Simulation summary

At the HSE06 level, a (0 0 1)-oriented surface of CuIrCa4 (C2/c, No. 15) (10.6 Å thick film) shows a DOS within ~0.2 eV of E_F of 0.530 states/eV per atom.